Calculated properties

[WC] rhombohedral ordered ZnSe₀.₂Te₀.₈ (space group R3m, #160): hole effective mass (harmonic mean over directions) = 0.197 m0
[HSE] hexagonal Mo₂VNbS₈ (space group P6̄m2, #187), neutral vanadium interstitial, 36-atom host supercell: total spin moment per cell = 5.226 μB, largest single-site spin moment (m_max) = 2.020 μB
[GGA-PBEsol] orthorhombic ordered In₀.₅Ga₀.₅P(100) surface (space group Pmn2₁, #31), 4.0 Å thin film: calculated VBM–CBM gap = 1.94 eV [experiment: bulk In0.5Ga0.5P (alloy, F-43m): band gap = 1.9 eV (298 K, direct, disordered, lattice-matched to GaAs, spectroscopic ellipsometry)]
[revPBE] monoclinic Zn₂Mg₅O₇ (space group C2/m, #12) (remark: doubtful: it includes the strain energy of another functional's geometry): formation enthalpy = -2.14 eV/atom
[rev-vdW-DF2] tetragonal niobium arsenide(100) surface (space group I4₁md, #109), 6.9 Å thin film: WF = 4.79 eV
[SevenNet-0 (machine-learned potential)] orthorhombic SnAg₂Te₃ (space group Imm2, #44): GH = 5.87 GPa, Young's modulus (Voigt–Reuss–Hill average) = 16.57 GPa
[r²SCAN] L12-ordered CuAu₃(111) surface, 6.9 Å thin film: WF = 5.14 eV
[GGA-PBE] trigonal TaSi₄C₅ (space group P3m1, #156): density of states within about 0.4 eV of the Fermi energy = 0.215 states/eV per atom
[GGA-PBEsol] trigonal SnCdSb₂ (space group P3m1, #156) (remark: without LO-TO splitting): top zone-centre optical mode = 182 cm^-1
[optB86b-vdW] Sn3GeSe8 (space group P-3m1), sheet, 2 layers: VBM depth below vacuum = 5.98 eV
[HSE] trigonal Sn₃ZrS₄Se₄ (space group P3m1, #156), Bi on the S site (site 1 of 4), site fraction 1/12 (remark: doubtful): total spin moment per cell = 0.000 μB, largest single-site spin moment (m_max) = 0.000 μB
[GGA-PBEsol] CoFe, (110)-oriented film, ~10 Å thick, outermost Co replaced by Ti (remark: doubtful): density of states within about 0.2 eV of the Fermi energy = 1.086 states/eV per atom, spin polarisation of the electronic states near the Fermi level = -40.31 %, largest single-site spin moment (m_max) = 2.643 μB